First-principles data

hexagonal GaPt$_{2}$Ta in P6$_{3}$/mmc, no. 194 by DFT (r2SCAN) → Pt 5d orbital occupancy per atom 8.8, Pt 5d-band center vs. E$_{F}$ (occupied states) -4.87 eV, Ta 5d orbital occupancy per atom 3.8, Ta 5d-band center vs. E$_{F}$ (occupied states) -3.58 eV, Ga 4s orbital occupancy per atom 1.2, Ga 4s-band center vs. E$_{F}$ (occupied states) -8.19 eV
rhombohedral Li$_{2}$NpO$_{6}$Pm in R-3, no. 148 by hybrid DFT (HSE06) (remark: 4f levels left out) → calculated energy band gap 3.2 eV
tetragonal AsMnRb in P4/nmm, no. 129 by r²SCAN+rVV10 → energy separation to the next valence band of the same spin 0.00 eV
orthorhombic CrEr$_{2}$S$_{4}$ in Pca2$_{1}$, no. 29 by hybrid DFT (HSE06) (remark: 4f levels left out) → calculated direct gap E$_{g}$^dir 1.19 eV